Computed values

According to PBEsol+SOC, rocksalt YSe (Fm-3m) (-0.8% axial strain in the [001] direction) has a DOS near EF (about ±0.2 eV) of 0.511 states/eV per atom and an average band velocity magnitude at EF of 8.179 10⁵ m/s.
According to DFT-r2SCAN, NiAg2CuIn2 (P3m1) has a lattice parameter a of 4.510 angstrom, a unit-cell parameter c of 5.618 angstrom, a density of 9.525 g cm⁻³, a mean NN distance of 2.689 angstrom, a minimum first-shell distance around Ag of 2.684 angstrom and a maximum first-shell Ag–neighbour separation r_max of 3.354 angstrom.
At the DFT-r2SCAN level, CaAu4In2 (I4/mmm) (-3% biaxial strain parallel to (100)) (remark: doubtful) shows a maximum first-shell Au–neighbour separation r_max of 3.040 angstrom.
According to DFT-HSE06, Pb2ScNbO6 (C2/m) has a cell volume per atom of 13 Å³ per atom.